Simulation summary

| Formula | System | Method | Remark | A_iso(27Al) of the atom with the highest spin population, q = +1 [MHz] |
|---|---|---|---|---|
| O vacancy near the interface of amorphous Al₂O₃ on monolayer MoS₂ | a-Al₂O₃ side, 3.8 Å from interface 2, site with 3 Al nearest neighbors | HSE06+D3(BJ) | one site in one model; this method missed its lab check | 842.9 |